When Ca₂Zn₄SiGe₃ (space group Amm2, #38) is calculated with r2SCAN meta-GGA, the mean distance from Ge to its 5 nearest neighbours is 2.533 Å.